Simulation summary

Formula & Symmetry & System & Method & Remark & Result \\
\hline
hexagonal W3TaTe8 & P-6m2, #187 & - & N12 & doubtful & density of states within about 0.4 eV of the Fermi level 0.304 states/eV per atom \\
monoclinic V4TaZr & Cm, #8 & - & DFT (r2SCAN) & - & density of states within about 0.4 eV of the Fermi level 1.501 states/eV per atom; energy relative to the Pmma order 3.558 meV/atom \\
tetragonal Ta2PdO6 & P42/mnm, #136 & - & DFT-PBEsol & doubtful: a missing or small moment may come from starting with too little spin, or none & density of states within about 0.4 eV of the Fermi level 0.475 states/eV per atom \\
WTi3O8 & Immm & -1.2% biaxial strain in the (001) plane & DFT (r2SCAN) & doubtful: the average over energy may be far from the value at the Fermi level itself, and can even change the other way & density of states within about 0.4 eV of the Fermi level 0.367 states/eV per atom \\
tetragonal ZnCa & P4/mmm, #123 & - & optB88-vdW & - & density of states within about 0.4 eV of the Fermi level 0.636 states/eV per atom \\
monoclinic CuInO & P21/m, #11 & - & WC & - & density of states within about 0.4 eV of the Fermi level 0.170 states/eV per atom \\
orthorhombic AlLa2 & Pnma, #62 & on the lattice of La2Pt & DFT-PBEsol & - & density of states within about 0.4 eV of the Fermi level 1.057 states/eV per atom \\
hexagonal Co12Mo2WTa & P-6m2, #187 & - & DFT-PBEsol & - & density of states within about 0.4 eV of the Fermi level 0.902 states/eV per atom; spin polarisation near the Fermi level -3.41 %; largest spin moment on one atom 0.258 μB \\